Calculated properties

Sn2CdTe3 (C2/c, No. 15) was studied in BEEF-vdW, where its electronic DOS in a window of about ±0.4 eV centered on the Fermi energy equals 0.182 states/eV per atom.